bare Cu(111), H2O adsorbed on a full inhibitor layer of pyrrole (bound by pyrrole → C4H4N* + ½ H2; 4.0 per nm²), 1.48 nm² cell, gas at 10 Pa; transition-state theory on optB88-vdW//r2SCAN+rVV10 (remark: r2SCAN+rVV10 missed its lab check on layers' densities and losses; includes a rearrangement of the surface); log10 of the equilibrium fractional coverage by the intact molecule, ignoring reactions (250 °C) -8.9
wurtzite AlN(0001) thin film sandwiched between NiSi2(110) electrodes under short-circuit conditions, 8-cation-plane slab, NiSi2 of the fluorite type strained in plane to fit the ferroelectric, abrupt interfaces, no domain walls; r2SCAN+rVV10 (remark: not checked against measurements); mean out-of-plane polar cation-anion offset in the bulk 0.59 Å
surface reaction HCHO(ads) → HCO(ads) + H(ads) on the Mo/N-terminated (001) plane of β-Mo2N; RPBE//rev-vdW-DF2 (remark: not checked against measurements); reaction energy (each species adsorbed separately) -0.02 eV
pair of neutral Ga and Hg atoms in vacuum, spin-polarized (unrestricted), lowest state found; scalar-relativistic r2SCAN; expectation value of S² (0.8 Å apart) 0.76; expectation value of S² (0.9 Å apart) 0.75; expectation value of S² (1 Å apart) 3.76; expectation value of S² (1.1 Å apart) 3.76; expectation value of S² (1.2 Å apart) 3.76; expectation value of S² (1.3 Å apart) 0.76
a free-standing (-101) film of 8 cation layers cut from monoclinic (P21/c) Hf0.5Zr0.5O2, Hf and Zr in alternate planes, at -1.5% biaxial strain, bare; r2SCAN on r2SCAN+rVV10 geometries (remark: not checked against measurements); surface energy (mean of both faces, relative to the equally strained crystal) 1.51 J/m2; energy relative to the bulk monoclinic (P21/c) phase without strain 420.2 meV per cation; energy of the equally strained crystal that it was cut from relative to the bulk monoclinic (P21/c) phase without strain 19.8 meV per cation; magnitude of the difference between its faces' vacuum levels 0.00 eV
pair of neutral N and Hf atoms in vacuum, spin-polarized (unrestricted), lowest state found; scalar-relativistic LDA (remark: unlike r2SCAN's); net number of unpaired spins (0.45 Å apart) 1; net number of unpaired spins (0.8 Å apart) 1
CoCp(CO)2 adsorbed on amorphous HfO2 with 6.7 OH per nm², intact molecule, surface coverage 0.84 nm^-2; rev-vdW-DF2//r2SCAN+rVV10 (remark: not checked against measurements; one small patch, and a learned potential made the glass); adsorption energy (negative if bound) -0.80 eV
amorphous Ga-Zn oxide (Ga:Zn = 1:1), O atom (bonded to 2 Ga and 1 Zn at 1.81 to 1.94 Å), defect-free, quenched sample 2; HSE06 on r2SCAN geometries (remark: such values missed their lab check; a learned potential made the glass); quadrupole coupling C_Q of ¹⁷O 5.89 MHz
SiF2I2* → SiF2I* + I* on the Si-terminated tetragonal MoSi2(112) surface; optB88-vdW//rev-vdW-DF2 (remark: the same calculation in rev-vdW-DF2 missed its lab check); activation barrier from the adsorbed reactant 0.23 eV; energy of the transition state relative to the gas-phase reactant -0.43 eV
gas-phase dissociative electron attachment e⁻ + triaz → (CH3)2CHNNNC(CH3)2⁻ + H, parent molecule: the neutral radical of the 1,3-diisopropyltriazenido ligand; PBE0-D3(BJ)//ωB97X-D3(BJ) (remark: not checked against measurements); thermochemical threshold energy at 0 K 1.37 eV
Cl-covered Ge(110), reaction SiH2Cl2(g) + Cl* → H* + SiHCl3(g) (exchange with a surface group; the two bonds swap partners) at a surface Ge atom, 1.36 nm² cell; transition-state theory on ωB97M-V//r2SCAN+rVV10 (remark: not checked against measurements; includes the strain of a crowded layer); log10 of the rate of crossing the barrier in s⁻¹ (from the gas at 1 Torr, per free site, 300 °C) -16.3; log10 of the rate of crossing the barrier in s⁻¹ (from the gas at 1 Torr, per free site, 400 °C) -13.7; log10 of the rate of crossing the barrier in s⁻¹ (from the gas at 1 Torr, per free site, 500 °C) -11.8; log10 of the rate constant of crossing the barrier in s⁻¹ (from the adsorbed state, 300 °C) -8.4; log10 of the rate constant of crossing the barrier in s⁻¹ (from the adsorbed state, 400 °C) -5.6; log10 of the rate constant of crossing the barrier in s⁻¹ (from the adsorbed state, 500 °C) -3.4
aqueous cleavage of the Si-O bond of Si(OH)-O at a corner of the cage Si4O6, whose other corners bear H (a cluster model of SiO2) by HF with H3O⁺, 3 additional explicit water molecules, 1 M preassociated etchant, associative pathway; ωB97M-V/C-PCM//B3LYP-D4 (remark: this method missed its lab check; the change with temperature is unreliable); log10 of the Eyring rate per bond in s⁻¹ (80 °C, 1 mol/L of preassociated etchant) 1.7